Simulation summary

We ran r2SCAN meta-GGA on Al₅InP₆ (space group C222) (remark: doubtful) and found that its mean electron mass is 0.34 m_e.
When CdPbSe₂ (space group Pmc2₁) is calculated with MGGAC, the mean electron mass is 0.48 m_e.
We ran DFT (PBEsol) on Fr2MgTe2 (space group Ibam) and found that its mean electron mass is 0.20 m_e.
When Nb₃Ta₃Zr₂O₁₂ (space group P1) is calculated with DFT (PBEsol) (remark: doubtful: two programs disagree under PBEsol), the mean electron mass is 2.34 m_e.
We ran PBEsol+U on ordered MgS₀.₂Te₀.₈ (space group R3m) and found that its mean electron mass is 0.22 m_e.
We ran BEEF-vdW on ZnCa₂O₃ (space group Immm) and found that its mean electron mass is 0.41 m_e.
We ran r2SCAN+D3(BJ) on Th₂HfO₃I₆ (space group Cm) and found that its mean electron mass is 0.64 m_e.
We ran vdW-DF-cx on barium fluorotitanate (space group Fm-3m) (remark: doubtful) and found that its mean electron mass is 5.66 m_e.